Simulation summary

formula, case, functional, remark, result
Ir_3 cluster on α-cristobalite SiO2(101) with 4.9 single silanols per nm², energetically preferred 3D or upright adsorption geometry, r2SCAN+rVV10, -, shortest Ir-Ir distance within the cluster 2.35 Å; shortest distance to a surface O atom 2.18 Å; net Bader charge on the cluster 0.02 e; net Hirshfeld spin moment on the cluster 3.0 μB; adhesion energy against the free cluster frozen in this shape (positive if bound) 2.34 eV
cluster of 3 iridium atoms on a bare (10-10)-oriented wurtzite ZnO substrate, most stable of the structures adsorbed flat, r2SCAN+rVV10, the flat form isn't level, shortest Ir-Ir distance within the cluster 2.37 Å; shortest distance to a surface O atom 2.01 Å; net Bader charge on the cluster 0.10 e; net Hirshfeld spin moment on the cluster 2.8 μB; adhesion energy against the free cluster frozen in this shape (positive if bound) 5.91 eV
"iridium cluster containing 2 atoms, supported on silver(111)", energetically preferred 3D or upright adsorption geometry, r2SCAN+rVV10, -, shortest Ir-Ir distance within the cluster 2.24 Å; shortest distance to a surface Ag atom 2.57 Å; net Bader charge on the cluster -0.27 e; net Hirshfeld spin moment on the cluster 3.0 μB; adhesion energy against the free cluster frozen in this shape (positive if bound) 2.94 eV
Ir cluster with 3 atoms on a free-standing MoS2 single layer containing V_S at one in 16 top S sites, energetically preferred 3D or upright adsorption geometry, r2SCAN+rVV10, -, shortest Ir-Ir distance within the cluster 2.32 Å; shortest distance to a surface S atom 2.27 Å; net Bader charge on the cluster -0.16 e; net Hirshfeld spin moment on the cluster 0.8 μB; adhesion energy against the free cluster frozen in this shape (positive if bound) 6.73 eV